The (0 0 1) surface plane of lithium hydrogen selenite in P212121 (terminated by O over H) was studied in r2SCAN, where its perpendicular relaxation of the outermost oxygen atoms away from the slab's central plane equals -0.10 Å.
The (01-12) surface of beta-SrCN2 in R-3m (ending in N over SrC) was studied in r2SCAN, where its perpendicular relaxation of the outermost nitrogen atoms away from the slab's central plane equals -0.24 Å.
The (1 1 1) surface plane of GaNi3 in Pm-3m (terminated by GaNi3 over GaNi3) was studied in r2SCAN, where its perpendicular relaxation of the outermost gallium atoms away from the slab's central plane equals 0.09 Å and its perpendicular relaxation of the outermost nickel atoms away from the slab's central plane equals -0.07 Å.
The (1 0 0) surface plane of LaPt2Sr in Amm2 (terminated by half a layer of SrPt over LaPt) was studied in r2SCAN, where its perpendicular relaxation of the outermost strontium atoms away from the slab's central plane equals -0.02 Å and its perpendicular relaxation of the outermost platinum atoms away from the slab's central plane equals -0.36 Å.
The (1 0 0) surface plane of Ge4InNi2Tm4 in C2/m (terminated by half a layer of In over Ge) was studied in r2SCAN, where its perpendicular relaxation of the outermost indium atoms away from the slab's central plane equals -0.14 Å.
Within r2SCAN, the (0 0 1) surface plane of BaPd in Cmcm (terminated by half a layer of BaPd over BaPd) is found to have a perpendicular relaxation of the outermost barium atoms away from the slab's central plane of -0.10 Å and a perpendicular relaxation of the outermost palladium atoms away from the slab's central plane of -0.40 Å.
Within r2SCAN+rVV10, the (100) surface of Sr3SiO in Pnma (ending in 2 Sr over Si) is found to have a perpendicular relaxation of the outermost strontium atoms away from the slab's central plane of -0.28 Å.
The (0001) surface plane of chromium germanium carbide MAX phase (terminated by half a layer of Ge over Cr) was studied in r2SCAN, where its perpendicular relaxation of the outermost germanium atoms away from the slab's central plane equals 0.01 Å.